Calculated properties

crystal, space group, system, functional, result
Ti4C3N, R-3m, -, PBE, density of states within about 0.4 eV of the Fermi energy 0.216 states/eV per atom
face-centered cubic sodium, -, -, r²SCAN+SOC, density of states within about 0.4 eV of the Fermi energy 0.488 states/eV per atom
Sb2Te2S, -, atomically thin sheet, r²SCAN, CBM depth below vacuum 4.16 eV
indium monosulfide (InS), -, atomically thin sheet, HSE06, ionization potential 6.89 eV